Simulation summary

When cleavage of iodine from surface-bound SiF2I2, with SiF2I and I both staying adsorbed, on NbSi2(10-12) terminated by silicon is calculated with RPBE//rev-vdW-DF2 (remark: the saddle is mainly another motion than the bond's breaking), the TS energy vs. gas-phase reactant is 0.55 eV.
When Va(Ga) in InGaZnO4 (indium gallium zinc oxide) [P2/m, monoclinic] (Ga and Zn ordered in rows, charge 0, spin 1/2, about C1 symmetry, nucleus: In with 6 O at 2.13 to 2.22 Å, 4.74 Å from the atom with the most spin) is calculated with HSE (remark: the state is in doubt), the net unpaired spin inside the atomic Voronoi polyhedron is 0.000 electrons.
When the reaction Mo(PhEt)* → Mo(cyclo[C(CHCH3)CHCHCHCHCH])* + H* on Mo(321) (PhEt: ethylbenzene) is calculated with harmonic transition-state theory on RPBE//rev-vdW-DF2 (remark: the barrier may be too low, as DFT didn't follow the whole path), the log10(kf/s⁻¹) at 200 °C is 12.5, the log10(kf/s⁻¹) at 300 °C is 12.7, the log10(kf/s⁻¹) at 400 °C is 12.8 and the lg(k_rev/s⁻¹) at 300 °C, site-normalised, unit coverages is 4.6.
We ran PBE0-D3(BJ) on the gas-phase reaction Ba(tfac)2 → Ba(tfac) + tfac (tfac: trifluoroacetylacetonato) (remark: not checked against measurements) and found that its bond dissociation energy at 298 K (as an enthalpy) is 470.9 kJ mol⁻¹ and its reaction entropy ΔSr (298 K, 1 bar) is 181 J/(mol K).
We ran RPBE on r2SCAN+rVV10 geometries on one Pt atom adsorbed on free-standing monolayer h-BN with a six-atom (one-ring) hole whose 6 rim atoms are each capped by one H (remark: the same calculation in r2SCAN+rVV10 missed its lab check; a lower state that displaces an atom of the sheet isn't counted) and found that its adsorption energy at the most stable site, relative to the isolated atom (positive = bound) is 1.31 eV and its energy change from an adatom on the pristine sheet to the most stable site is -0.28 eV.
When a vacancy of N in β-Si3N4 [P63/m] (charge -2, spin 1/2, on the N site with 3 Si at a mean 1.74 Å, about Cs symmetry, nucleus: Si with 4 N at 1.70 to 1.75 Å, 3.23 Å from the atom with the most spin) is calculated with r2SCAN on HSE06 geometries, the net unpaired spin inside the atomic Voronoi polyhedron is 0.019 electrons.
We ran HSE on MoNi4 [I4/m] (r2SCAN structure) and found that its ρλ along the a axis at constant λ is 14.1 ×10⁻¹⁶ Ω m², its ρ₀λ product along c (constant mean free path approximation) is 8.26 ×10⁻¹⁶ Ω m² and its ρλ product (constant mean free path, from the direction-averaged conductivity) is 11.4 ×10⁻¹⁶ Ω m².
When the gas-phase dissociative electron attachment e⁻ + TiCpBr2 → TiCpBr + Br⁻ is calculated with ωB97M-V//ωB97X-D3(BJ) (remark: not checked against measurements), the thermochemical reaction threshold ΔE(0 K) is 0.34 eV.
We ran PBE0-D3(BJ)//ωB97X-D3(BJ) on the dissociation of gaseous SiH2=NH into SiHNH and H (parent molecule: silanimine) (remark: not checked against measurements) and found that its energy required to break the bond at T = 0 K is 3.24 eV.
We ran rev-vdW-DF2 on r2SCAN+rVV10 geometries on the reaction Si-C + H2 → Si-H + H-C of one molecule with one Si-C bond in a-SiC:H with 42 at.% H (modeled as Si40C44H60) (at one 1.97 Å bond picked for a low transition state, with the attacked Si bonded to 3 C and 1 Si, and the leaving C to 2 H and 2 Si at angles of 103°, 110° and 130° to the bond) (remark: barely checked against measurements; the glass is a bond-switching model; other bonds change too; probably about 0.2 eV too low, to judge by coupled cluster on molecules) and found that its saddle-point energy (isolated molecule + pristine glass taken as zero) is 2.00 eV and its activation energy Ea from the lowest-energy pre-reaction state at the bond is 1.21 eV.
When the isolated neutral S–Sr diatomic system (lowest state found, head-on (180° c.m. scattering), c.m. energies) is calculated with scalar-relativistic r2SCAN (remark: not checked against measurements), the classical turning point at 1 eV is 1.839 angstrom, the classical turning point at 3 eV is 1.765 angstrom, the classical turning point at 10 eV is 1.595 angstrom, the classical turning point at 30 eV is 1.341 angstrom, the classical turning point at 100 eV is 1.049 angstrom and the classical turning point at 300 eV is 0.780 angstrom.
When an O vacancy with added N near the interface of amorphous SiO2 on amorphous InGaZnO4 (model 2) (6.6 Å into the amorphous InGaZnO4 from interface 1) is calculated with r²SCAN (remark: one site in one model; a nearby site is lower; a lower state of another sort isn't counted; a lower structure may be missing; not checked against measurements), the detachment energy of nitrogen as a free atom when the Fermi level lies at midgap of amorphous InGaZnO4 is 4.32 eV.